Zn₇S₄TeSe₂ [#8]
functional: optB88-vdW
hole mass (harmonic mean over directions): 0.343 m_e

K₂CdGeS₄ [#82]
functional: PBEsol
hole mass (harmonic mean over directions): 0.876 m_e
elastic constant C11: 63.02 GPa
elastic constant C12: 22.29 GPa
elastic constant C13: 21.40 GPa
elastic constant C33: 24.05 GPa

Na₆S₂Se [#139]
functional: mTASK
remark: doubtful
hole mass (harmonic mean over directions): 2.326 m_e

Sn₂AlNbO₆ [#25]
functional: SCAN+rVV10
remark: doubtful
hole mass (harmonic mean over directions): 0.464 m_e